Computed values

* hexagonal close-packed Zr, +3% biaxial strain in the (10-10) plane, other dimensions held: DFT (PBE) mean density of states in a window of roughly ±0.2 eV centred on EF 1.108 states/eV per atom, mean carrier speed at the Fermi energy 3.099 10⁵ m/s, E(ε) − E(0) 27.39 meV atom⁻¹, direction-averaged in-plane stress σip (positive for tension) 5.917 GPa
* CuIr in P4/mmm: DFT (PBE) formation energy per atom 0.28 eV atom⁻¹
* Na2CdPbO4 in I-4m2, at 3 GPa: GLLB-SC computed band gap 1.61 eV
* YScIn2N4 in Pmmm: DFT (PBEsol) first-shell N bond distance (max.) 2.390 Å
* Pb4S2SeTe in P3m1, trigonal: DFT (PBEsol) formation energy per atom -0.33 eV atom⁻¹
* Mo2V2S7Se in P3m1: PBE+D3(BJ) net spin moment 0.14 Bohr magnetons per atom
* S in Pm-3m, cubic, at 4.5 GPa: PW91 computed band gap 0.00 eV [experimental value: S (Fddd) at ambient pressure: band gap 2.5 eV]
* LiMnSeTe in Cm, monoclinic, +3% uniaxial strain along [100], other dimensions held: PET-OMat-S (machine-learned potential) (remark: doubtful: it relaxed to a cell whose proportions differ from the given one's by over 8%) E(ε) − E(0) 3.458 meV atom⁻¹, uniaxial stress (+ tensile, − compressive) 1.431 GPa
* Mn2TiMoO7 in Cm, monoclinic: r2SCANh maximum atom-resolved spin moment 4.468 Bohr magnetons
* MnCl2 in C2/m, monoclinic, +1% uniaxial strain along [100]: rev-vdW-DF2 volume per atom 22.2 Å^3/atom
* BaSrZr2O6 in P4/mmm: r2SCAN0 computed minimum direct band gap 6.276 eV
* VCo2Ni13Ga4 in P4/mmm, tetragonal: DFT (PBE) volume per atom 11.4 Å^3/atom